[PBEsol] C40 TaGe2: cell length a = 4.943 Å, cell length c = 6.739 Å, ρ = 11.39 g/cm3, avg. NN distance rNN = 2.655 Å, shortest interatomic distance d_min = 2.649 Å; vs lab value: a = 4.943 Å (CrSi2 type), density 11.392 g/cm³ (CrSi2 type, X-ray density)
[PBEsol] B4N2AsP in P1, C substituting for N (site 1 of 2), 12.5% C: cell length a = 3.268 Å, unit-cell parameter b = 5.099 Å, cell length c = 5.528 Å, ⟨d⟩ from the doped site to its 3 NNs = 1.554 Å, relative variation of the volume per atom = 0.577 %
[PBE] Re2Ru3Pd3 in P-1: cell length a = 2.737 Å, unit-cell parameter b = 4.770 Å, cell length c = 9.074 Å
[r2SCAN] InAlPBi in Pm, Ge_Bi (next to 1 Al and 3 In), 1 in 8: cell length a = 6.193 Å, unit-cell parameter b = 4.230 Å, cell length c = 8.528 Å, ⟨d⟩ from the doped site to its 4 NNs = 2.573 Å, relative variation of the volume per atom = -1.998 %